Simulation summary

ordered Sn₀.₂₅Ge₀.₇₅S₀.₂₅Te₀.₅Se₀.₂₅ in P1
functional: HSE06
remark: doubtful: it includes the strain energy of another functional's geometry
E_mix (ref. SnGe₃STe₃ and SnGe₃SSe₃, both Pm): -0.363 meV per atom